| compound | symmetry | system | theory | result |
|---|---|---|---|---|
| CaCuBi | P-62m | - | PBEsol | ΔH$_f$ -0.44 eV/atom |
| CaIr$_2$Zn$_4$ | I4/mmm | (101) face, 8.2 Å slab | r²SCAN | surface energy σ 1.51 J/m2 |